Computed values

Q: What does r2SCAN+rVV10 give for TcSBr in I-4m2?
A: The energy of formation is -0.55 eV/atom.